crystal  space group  system  theory  remark  result
α-quartz silica  P3<sub>2</sub>21  pair made of Ge incorporated on the Si sublattice and N incorporated on the O sublattice, charge 0, spin 1/2, about C1 symmetry, nucleus: O with 2 Si at 1.61 Å, 3.13 Å from the atom with the most spin  r²SCAN on HSE06 geometries  in a test radical the isotropic part was over 25% off the all-electron value  isotropic ¹⁷O hyperfine constant A<sub>iso</sub> -1.46 MHz; anisotropic part b of the ¹⁷O hyperfine interaction (A∥ = a<sub>iso</sub> + 2b) -0.86 MHz
α-aluminum oxide  -  C in an interstitial position, charge +1, spin 1/2, about C1 symmetry, nucleus: O with 1 C at 1.45 Å and 3 Al at 1.94 to 2.08 Å, 1.45 Å from the atom with the most spin  r²SCAN on HSE06 geometries  this charge is never the stable one; in a test radical the isotropic part was over 25% off the all-electron value  isotropic ¹⁷O hyperfine constant A<sub>iso</sub> -17.2 MHz; anisotropic part b of the ¹⁷O hyperfine interaction (A∥ = a<sub>iso</sub> + 2b) -8.58 MHz
monoclinic hafnia  -  pair made of Al incorporated on the Hf sublattice and N incorporated on the O sublattice, charge +3, spin 1/2, on the O site with 3 Hf at a mean 2.08 Å, about C1 symmetry, nucleus: O with 1 Al at 1.85 Å and 3 Hf at 2.19 to 2.26 Å, 2.61 Å from the atom with the most spin  HSE06  -  isotropic ¹⁷O hyperfine constant A<sub>iso</sub> -2.27 MHz; anisotropic part b of the ¹⁷O hyperfine interaction (A∥ = a<sub>iso</sub> + 2b) -2.23 MHz; C<sub>Q</sub>(¹⁷O) 1.18 MHz; quadrupolar asymmetry parameter η<sub>Q</sub> 0.61; Voronoi atomic spin population ρ 0.012 electrons; l = 1 component of the spin population in the atom's PAW sphere 0.009 electrons
InGaZnO4  P2/m  Zn on In's site, Ga and Zn ordered in rows, charge 0, spin 1/2, on the In site with 6 O at a mean 2.19 Å, about C2h symmetry, nucleus: O with 1 Ga at 1.90 Å and 2 In at 2.16 Å, 2.82 Å from the atom with the most spin, mean of 2 alike  r²SCAN on HSE06 geometries  in a test radical the isotropic part was over 25% off the all-electron value  isotropic ¹⁷O hyperfine constant A<sub>iso</sub> 4.03 MHz; anisotropic part b of the ¹⁷O hyperfine interaction (A∥ = a<sub>iso</sub> + 2b) 0.17 MHz